Task: estimate the DD-RSH-CAM result for Pb on Al's site in GaAl3P4 [P-43m] (an ordered alloy).
Answer: d_NN(Pb–P) at q = +1 2.55 Å, magnitude of the Pb displacement from its lattice site for defect charge +1 0.00 Å, d_NN(Pb–P) at q = -1 2.71 Å and magnitude of the Pb displacement from its lattice site for defect charge -1 0.20 Å